First-principles data

r2SCAN-L run on Ta5W3 in Im-3m finished: volume = 17.3 Å³ per atom
GGA-PBEsol run on Pt₈Ge in I4/mmm finished: volume = 15.0 Å³ per atom
MACE-MPA-0 (machine-learned potential) run on BaIrPtS₆ in P312 finished: volume = 25.7 Å³ per atom
rev-vdW-DF2 run on MgSn₃O₄ in P4mm, pressurized to 0.5 GPa finished: volume = 17.5 Å³ per atom
PET-MAD-S 1.6 (machine-learned potential) run on YAgSe₂ in C2/m, -1.5% biaxial strain parallel to (100) finished: volume = 25.7 Å³ per atom
SCAN+rVV10 run on IrRhZnGa in F-43m finished: volume = 13.1 Å³ per atom
GGA-PBEsol run on TaNbCr₄Mo₂ in P-4m2 finished: volume = 13.8 Å³ per atom
r²SCAN run on Hf₂MoMn₃ in R-3m (remark: doubtful) finished: volume = 15.6 Å³ per atom